At the r²SCAN+rVV10 level, the reaction HF(g) → HF(surface, split or whole) on HF-modified hydroxylated α-quartz SiO$_{2}$(0001), starting from 9.7 geminal silanols per nm² and adsorbing 0.7 HF per nm² (1.44 nm² supercell) (remark: not checked against measurements) shows a coverage-averaged reaction energy, 0 → this coverage of -0.73 eV.